Formula; Symmetry; Method; Result
Ru2ZnGe; Fm-3m; DFT (r2SCAN); "mean Bader charge (Ru) -0.39 e; mean Bader charge (Zn) 0.47 e; mean Bader charge (Ge) 0.32 e"
MoW2Te4Se2; P-6m2; r2SCAN+rVV10 shifted to the HSE06 gap; "refractive index at 589 nm (across c) 4.64; refractive index at 589 nm (along c) 3.69"
GaRh4TiMg2; P4/mmm; DFT (r2SCAN); states at the Fermi level 0.23 per eV per atom
OsCs2O2Br4; I4/mmm; r2SCAN+rVV10; theoretical band gap 1.84 eV
CoLa4; I41/amd; DFT (r2SCAN); energy of formation -0.05 eV per atom
CaP2S6; C2/c; DFT (r2SCAN); bulk modulus 26 GPa
PdPt6Ge; Fmmm; DFT (r2SCAN); "nearest neighbours (Pd–Pt) 2.73 Å; nearest neighbours (Pt–Ge) 2.73 Å; nearest neighbours (Pt–Pt) 2.74 Å"
Pb7Br2F12; P-6; DFT (r2SCAN); distance to the next valence band 0.00 eV